Computed values

When an In atom (bonded to 6 O at 2.13 to 2.52 Å) in InGaZnO4 in the amorphous state (quenched, defect-free, sample ID 1) is calculated with LAK on r²SCAN geometries (remark: such values missed their lab check, which had only other elements; a learned potential made the glass), the ¹¹⁵In NQCC (C_Q) is 165 MHz.
When a C atom (in a molecule with no bond to the surface; bonded to 2 H, C and Ga; one of 3 alike) of intact adsorbed GaEt3 on a-SiO2 functionalized with OH at 4.1 groups/nm² (at a coverage of 0.69/nm²) is calculated with HSE06 ΔSCF on r²SCAN+rVV10 geometries (remark: not checked against measurements; one small patch, and a learned potential made the glass; the surface is metastable, as it has a lower form), the core-level C 1s binding-energy shift (relative to C bonded to 2 H, C and Ga in gaseous GaEt3) is -1.31 eV.
We ran r²SCAN-D4/SMD//B3LYP-D4 with no outer waters on the aqueous conversion of [Sr(NH3)(H2O)8]²⁺ (tricapped trigonal prismatic, singlet) to [Sr(NH3)(H2O)7]²⁺ (square antiprismatic, singlet) (water gained or lost referenced to the liquid) (remark: not checked against measurements) and found that its standard Gibbs free energy change at 25 °C is -6.4 kJ mol⁻¹.
We ran PBEsol on HSE06 geometries on the model's 18 Si atoms bonded to four O in the amorphous HfSiO4 in a stack of Si(001)–HfSiO4 interface (remark: atoms' shifts narrowly missed their lab check; one small model of the interface; the frozen core made Si's shifts 12% too large in test molecules; includes this model's interface dipole) and found that its mean initial-state Si 2p binding energy shift relative to the average in the Si interior is 1.15 eV, its minimum initial-state ΔBE(Si 2p) vs. mean line in the Si interior is 0.81 eV and its maximum initial-state Si 2p core-level shift relative to the mean line inside the Si is 1.92 eV.
When a H interstitial defect (H_i) in sinoite (disilicon dinitride oxide) (charge +1, C1 symmetry, local vibrational mode: the only one, mainly a stretch of N-H) is calculated with r²SCAN, the H→D isotope shift of the defect's harmonic vibrational frequency is -880.2 cm-1, the harmonic isotopic frequency ratio ω_H/ω_D (D substituted for the H atom of the defect) is 1.371 and the isotopic shift in harmonic frequency on replacing ¹⁴N with ¹⁵N at a site 1.04 Å from the defect's H is -6.8 cm-1.
We ran PBEsol on zinc blende GaN with Ca on 4.17% of the cation sites and Ta on 2.08% of the cation sites (stress-free, one quasi-random Ga45Ca2TaN48 cell) (remark: not checked against measurements) and found that its a-axis lattice parameter is 4.535 angstrom.
When cubic Ir (iridium) in Fm-3m ([100] tensile test at a constant confining pressure of 4 GPa, other stresses relaxed, stress and strain measured from the hydrostatically compressed state) is calculated with r²SCAN, the true stress at 1% tensile strain is 5.05 GPa, the true stress at 2.5% tensile strain is 12.4 GPa, the true stress at 5% tensile strain is 23.6 GPa, the true stress at 7.5% tensile strain is 33.2 GPa and the true stress at 10% tensile strain is 40.9 GPa.
When a B interstitial defect (B_i) in monoclinic hafnium oxide in P21/c (net spin moment: 0 μB for charge +1, 1 μB for charge 0) is calculated with HSE06 + one-dimensional multiphonon theory (remark: one charge is never the lowest (negative U); from an extrapolated curve; near or past the s-wave limit, so it only shows fast capture; such values missed their lab check badly, and real capture can be far faster), the electron capture cross-section σ_n at 300 K via direct multiphonon emission, defect charge q = +1 before capture is 6.2e-13 cm², the electron capture cross-section σ_n at 150 K via direct multiphonon emission, defect charge q = +1 before capture is 1.3e-12 cm², the electron capture cross-section σ_n at 450 K via direct multiphonon emission, defect charge q = +1 before capture is 4e-13 cm², the direct multiphonon rate coefficient for electron capture at T = 300 K into the defect with initial charge q = +1 is 5.8e-06 cm³/s and the apparent activation energy for thermally activated electron capture, from σ_n(T) near 300 K, capture at charge +1 is -0.03 eV.
We ran PBE0-D3(BJ)//ωB97X-D3(BJ) on the gas-phase ion-pair formation e⁻ + HfCl3(NHMe) → HfCl3⁻ + NHMe⁺ (rearranged) + e⁻ (remark: not checked against measurements) and found that its E_th (thermochemical, 0 K) is 9.20 eV.
We ran LAK on r²SCAN geometries on bismuth-doped silicon (Fd-3m) with a substitutional dopant concentration of 3.9×10²⁰ cm⁻³ (0.781 at.%) (periodically repeated neutral dopants, lattice constants fixed at the undoped r2SCAN values, no SOC) (remark: not checked against measurements) and found that its number of conduction-band electrons per donor is 1.
We ran transition-state theory on rev-vdW-DF2//r²SCAN+rVV10 on the reaction O-H* + MoO2Cl2 → O-MoO2Cl* + HCl at a full inhibitor layer of aniline (bound by aniline + OH* → C6H6N* + H2O; 2.3 per nm²) on hydroxylated monoclinic ZrO2 (-111) surface with a bridging OH density of 4.5 nm⁻² (1.33 nm² supercell, gas pressure 10 Pa) (remark: not checked against measurements; from a constrained structure, not a true saddle; the products lie above the transition state; the separated products may be too high; with estimated vibrations) and found that its log10 of the site-normalised net rate (s⁻¹) at 250 °C, parallel reactions not considered is -1.6, its log10 of the site-normalised net rate (s⁻¹) at 400 °C, parallel reactions not considered is 0.3 and its log10 of the site-normalised net rate (s⁻¹) at 550 °C, parallel reactions not considered is 0.0.
When the RuClBr + Cl⁻ channel of DEA to gaseous RuCl2Br is calculated with ωB97M-V//ωB97X-D3(BJ) (remark: not checked against measurements), the E_th (thermochemical, 0 K) is -1.21 eV.